DFT results

ordered SrCuInSe1.5S1.5 in Cm, No. 8 was studied in DFT-r2SCAN, where its atomic volume equals 22.4 Å³/atom.

The (11-20) surface of Ru2BiO6 in P-31m (10.4 Å film) was studied in DFT-PBEsol, where its computed VBM–CBM gap equals 0.00 eV.

Al9Pt3Ir3W2Mo7 in P1, No. 1 was studied in PET-OMAD-S (machine-learned potential), where its polycrystalline transverse sound velocity equals 2.655 km s⁻¹ and its Θ_D (elastic) equals 361.0 K.

The (100) surface of NaAcPb2S4 in I4/mmm (14.8 Å film) was studied in BEEF-vdW (remark: doubtful: it includes the strain energy of another functional's geometry), where its surface energy γ equals 0.39 J/m2.

Within PET-MAD-S 1.6+D3(BJ) (machine-learned potential), PdRb2BrCl2I in Amm2, No. 38 is found to have a polycrystalline transverse sound velocity of 1.506 km s⁻¹ and a Θ_D (elastic) of 153.1 K.

YCaSeS(11-20) in R3m, No. 160 (5.9 Å film) was studied in MACE-MPA-0 (machine-learned potential), where its surface energy γ equals 0.80 J/m2.

Within DFT-PBEsol, In3Hg2ZnBa6 in Immm, No. 71 is found to have an atomic volume of 35.0 Å³/atom.

Within DFT-HSE06, the (001) surface of Hf3CoGe2 in Pnma (5.1 Å film) is found to have a computed VBM–CBM gap of 0.00 eV.

Within DFT-PBEsol, Ga2Pd3Mg3 in Cmcm, No. 63 is found to have a bulk modulus K of 89 GPa.

Within PET-OMAD-S (machine-learned potential), the (10-10) surface of Hf2As in P-62m (6.2 Å film) is found to have a surface energy γ of 1.58 J/m2.

Within DFT-HSE06, Zn3Pd in I4/mmm, No. 139 is found to have a DOS near E_F (about ±0.4 eV) of 0.188 states/eV per atom.

Within HSEsol+SOC, SnSr2Sb2(100) in P4/mbm, No. 127 (16.4 Å film) (remark: doubtful: it includes the strain energy of another functional's geometry) is found to have a surface energy γ of 0.41 J/m2.